Calculated properties

Crystal; Space group; System; Method; Remark; Result
reaction Al(N(CH3)2)(dmap)* → Al(dmap)* + N(CH3)2* on Al/Ni-terminated NiAl(110); -; dmap: 1-dimethylamino-2-propoxide; rev-vdW-DF2; this method missed its lab check; ETS − EIS, with the adsorbed reactant as initial state 1.05 eV
gaseous CH3OO⁺; -; triplet, cation of: methylperoxyl radical; ωB97X-D3(BJ); the ion is at best metastable; "Hirshfeld partial charge on the CH3 unit 0.53 e; least positive oxygen partial atomic charge (Hirshfeld) 0.20 e; Hirshfeld charge of the most positive oxygen atom 0.28 e; Hirshfeld Nα − Nβ for the CH3 group 0.12; minimum stockholder (Hirshfeld) spin population at an individual O atom 0.70; highest Hirshfeld spin population among the oxygen atoms 1.18"
reaction Mo((CH3)3CN)2(HN(CH3)2)(N(CH3)2)(NH)* → Mo((CH3)3CN)2(N(CH3)2)(NH)* + HN(CH3)2* on Mo/N-terminated β-Mo2N(001); -; -; harmonic transition-state theory on rev-vdW-DF2; this method missed its lab check on barriers; "log₁₀ of the forward rate constant kf (s⁻¹) at 200 °C 12.3; log₁₀ of the forward rate constant kf (s⁻¹) at 300 °C 12.5; log₁₀ of the forward rate constant kf (s⁻¹) at 400 °C 12.6"
gas-phase oxidative addition Ir(EtCp) + HI → IrH(EtCp)I; -; -; PW6B95-D3(BJ)//ωB97X-D3(BJ); "the same calculation in ωB97M-V missed its lab check on transition metals' reaction enthalpies; strong spin-orbit coupling is left out"; ΔrH(298 K) -383.7 kJ/mol
InGaZnO4 (amorphous, bare surface); -; "surface O atom (bonded to Ga, and to C of the adsorbate; 0.2 Å above the adsorbate-free surface's top heavy atom) beside intact adsorbed CO, θ = 0.86 nm⁻²"; r2SCAN+rVV10; "one small patch, and a learned potential made the glass; a bond of the surface opens"; "d(O–Ga) 1.83 Å; oxygen–carbon bond distance to the adsorbate 1.34 Å"
initially bare C-type (bixbyite) Y2O3(111) after 2-for-1 substitution of Cl for O at 6.2 O sites per square nanometer; -; reaction O(surface) + 2 HCl(g) → 2 Cl(surface) + H2O(g), periodic surface cell, 1.94 nm² in area; r2SCAN+rVV10; "not checked against measurements; a rebuilt layer, which a real surface needn't reach"; "cumulative average reaction energy up to this coverage, starting from zero -2.26 eV; mean reaction energy between 4.6 nm⁻² and this coverage -0.76 eV"
gas-phase dissociation BCl2(StBu) → BCl(StBu) + Cl; -; -; B2GP-PLYP-D3(BJ)//ωB97X-D3(BJ); not checked against measurements; bond strength (BDE, 0 K) 4.88 eV
an isolated pair of neutral O and Ag atoms; -; lowest electronic state found, relative to the separate atoms; scalar-relativistic r2SCAN; not checked against measurements; "interaction potential at an internuclear distance of 1.1 Å 29.81 eV; interaction potential at an internuclear distance of 1.2 Å 17.21 eV; interaction potential at an internuclear distance of 1.3 Å 9.308 eV; interaction potential at an internuclear distance of 1.4 Å 4.394 eV; interaction potential at an internuclear distance of 1.5 Å 1.389 eV; interaction potential at an internuclear distance of 1.6 Å -0.404 eV"
Y-doped polar orthorhombic Hf0.5Zr0.5O2 (Pca2₁) with Y on 6.25% of cation sites and charge-compensating vacancies on 1.56% of O sites; -; σ = 0, Hf15Zr15Y2O63 SQS (one configuration), lowest path found for P reversal of 32 f.u., no constraint on the path; HSE06 on r2SCAN+rVV10 geometries; not checked against measurements; ferroelectric switching barrier 39.0 meV per formula unit
methylated silica glass (SiCOH) with three Si atoms per methyl group (simulation cell Si30C10O55H30); -; reaction Si-O + HF → Si-F + H-O of one molecule with one Si-O bond, for one 1.64 Å Si–O bond selected for low transition-state energy, attacked Si coordinated by 3 O and 1 C, leaving O by 2 Si, Si–O–Si angle 124°; transition-state theory on r2SCAN+rVV10; "not checked against measurements; the glass is a bond-switching model; no tunnelling or back reaction"; "log10 of the attempt frequency in s⁻¹ at 25 °C, including the zero-point energy factor 13.1; log10 of the first-order rate constant in s⁻¹ at 400 °C for a molecule adjacent to the bond 5.4; base-10 logarithm of the per-bond reaction rate in s⁻¹ under equilibrium with the gas phase (p = 1 bar, T = 400 °C) 1.6; log10 of the attempt frequency in s⁻¹ at 400 °C, including the zero-point energy factor 12.4; log10 of the first-order rate constant in s⁻¹ at 900 °C for a molecule adjacent to the bond 8.1; base-10 logarithm of the per-bond reaction rate in s⁻¹ under equilibrium with the gas phase (p = 1 bar, T = 900 °C) 3.3"
gaseous Mo(OH)4⁺; -; doublet, cation of: tetrahydroxomolybdenum; ωB97X-D3(BJ); -; "Hirshfeld charge q(Mo) 1.14 e; minimum q_Hirshfeld among the OH ligands -0.04 e; maximum Hirshfeld charge among the hydroxo ligands -0.02 e; net Hirshfeld spin population at the Mo site 0.78; lowest Hirshfeld spin on a single OH ligand 0.03; max. Hirshfeld spin on one OH ligand 0.07"
amorphous In-Ga-Zn-O (In:Ga:Zn = 1:3:2); -; "In atom (bonded to 5 O; 3.31 Å from the defect) at an O vacancy holding two H (charge +2; as one H on metal and a hydroxyl; the missing O was bonded to 2 In, 1 Ga and 1 Zn; nearest metals Ga at 1.7 Å, In at 2.2 Å, Zn at 2.6 Å, In at 2.7 Å and Ga at 3.7 Å)"; LAK on r2SCAN geometries; "such values missed their lab check, which had only other elements; a learned potential made the glass; the sign means little, as η is near 1"; ¹¹⁵In quadrupolar coupling constant C_Q 201 MHz
(-1 0 2)//(0 2 -1) asymmetric boundary (113°) in MnP-structured NiSi; -; -; r²SCAN; -; "ΔV/A 0.19 Å; smallest distance between two Si atoms 2.35 Å; minimum Si-Ni distance 2.17 Å; smallest distance between two Ni atoms 2.50 Å"
Si(100)-(2×1), with one Cl on each dimer atom, then modified (Cl replaced by F: 3.4 per nm²); -; recoil ejection of SiF from the surface, kick along the outward normal to the group SiF as a whole, which has 3 Si-Si bonds to the surface and whose Si lies 1.93 Å below the highest atom, 1.18 nm² cell at 0 K, one trajectory after a recoil of 8.091 eV; r2SCAN molecular dynamics; -; "F_restoring on SiF at t = 9.19 fs 3.52 eV/Å; F_restoring on SiF at t = 19.33 fs 4.75 eV/Å; F_restoring on SiF at t = 31.72 fs 2.38 eV/Å; F_restoring on SiF at t = 47.55 fs 0.93 eV/Å; F_restoring on SiF at t = 66.97 fs 1.04 eV/Å; F_restoring on SiF at t = 85.9 fs 0.98 eV/Å"
the gas-phase reaction SiI2(CH3)2 → SiI2CH3 + CH3; -; -; CCSD(T)//PBE0-D3(BJ); not checked against measurements; ΔrH(298 K) 368.5 kJ/mol
H interstitial in amorphous In-Ga-Zn-O (In:Ga:Zn = 2:3:1); -; +1 charge, hydroxyl H on an O linked to Zn at 2.05 Å and In at 2.15, 2.54 Å, next O at 1.72 Å from H; r²SCAN; "a learned potential made the glass; this method's wavenumbers just missed their lab check"; "O-H stretching mode frequency (harmonic) 3040 1/cm; bond length d(O-H) 1.001 Å; Bader net charge on hydrogen 0.62 e"
O2/a-HfO2 (6.7 F nm⁻²); -; non-dissociative adsorption, θ = 0.84 nm⁻²; r2SCAN+rVV10; "one small patch, and a learned potential made the glass; the surface is metastable, as it has a lower form"; "E_def,surf 0.01 eV; ΔE_def of the adsorbate 0.00 eV; adsorbate-surface interaction energy relative to the deformed fragments -0.31 eV; nonlocal correlation contribution to the adsorption energy (dispersion) -0.15 eV; ΔE_ZPE on adsorption 0.02 eV; highest harmonic vibrational frequency of the adsorbate 1616 1/cm"
splitting of RuO(OH)* into co-products RuO* and OH* on the (10-15) face of ruthenium; -; -; harmonic transition-state theory on RPBE//rev-vdW-DF2; the barrier may be too low, as DFT didn't follow the whole path; "log₁₀ of the forward rate constant kf (s⁻¹) at 200 °C 9.8; log₁₀ of the forward rate constant kf (s⁻¹) at 300 °C 10.3; log₁₀ of the forward rate constant kf (s⁻¹) at 400 °C 10.7; log10 kb (s⁻¹ per site, unit coverages) at 300 °C 5.5"
one Pt atom on free-standing graphene with a 21.8° tilt boundary of pentagons and heptagons; -; -; RPBE on r2SCAN+rVV10 geometries; "not checked against measurements; assumes that the spin changes freely"; penetration barrier through the sheet from the landing site 4.67 eV
one adsorbed Rh atom at a B-type step (triangular microfacet) of Rh(111) with an alternating Rh–Ti step edge; -; -; transition-state theory on PBEsol; "the same calculation in r2SCAN+rVV10 missed its lab check on barriers; the adatom is metastable, as it's lower once it enters or rearranges the surface; the added element's arrangement is assumed"; "intralayer hop rate per path on the terrace, 25 °C 8.7e+08 s⁻¹; intralayer hop rate per path on the terrace, 100 °C 4.2e+09 s⁻¹; intralayer hop rate per path on the terrace, 250 °C 2.5e+10 s⁻¹; intralayer hop rate per path on the terrace, 400 °C 6.9e+10 s⁻¹"
reaction Ru(dmbd)(CO)3* → Ru(dmbd)(CO)2* + CO* on Al-terminated RuAl(100); -; dmbd: 2,3-dimethylbutadiene; optB88-vdW//rev-vdW-DF2; this method puts whole depositions too far uphill; reaction energy E_rxn, non-interacting separate adsorbates -1.02 eV
lanthana; P-3m1; A-type structure, in shear on (0001) along [-12-10], other stresses relaxed; RPBE; "the same calculation in r2SCAN missed its lab check; another distortion may set in much earlier; the functionals may not fail in the same way; the indices depend on the axes' setting, which may be turned 180° about c from the usual one"; ideal shear strength τ_max (first peak of true stress vs. strain) 4.15 GPa
Si-N bond breaking by H2O (H3PO4-assisted, aqueous, Si3N4 cluster model Si(NH2)2F-NH2); -; explicit solvation by 3 further H2O, 1 mol dm⁻³ etchant, by an associative mechanism; ωB97M-V/SMD//B3LYP-D4; this method missed its lab check; "electronic energy of TS3 (2 H transfers) relative to the separated reactants -115.4 kJ/mol; E(adduct INT4) − E(separated reactants) -132.3 kJ/mol; electronic energy of the fourth transition state relative to the separated reactants (Si-O forms and H transfer) -116.8 kJ/mol; ΔE_elec of the adduct Int5 relative to infinitely separated reactants -207.1 kJ/mol; relative electronic energy of the Si–N bond-breaking transition state TS5 (separated reactants as zero) -148.5 kJ/mol; product complex (PC) electronic energy relative to infinitely separated reactants -190.5 kJ/mol"
AlN(10-10), with one NH2 on each top Al and one H on each top N, after adsorbing 4.3 HF per nm²; -; reaction HF(g) → HF(surface, split or whole), 0.93 nm² cell; rev-vdW-DF2//r2SCAN+rVV10; not checked against measurements; "cumulative average reaction energy up to this coverage, starting from zero -1.62 eV; mean reaction energy between 2.2 nm⁻² and this coverage -1.50 eV"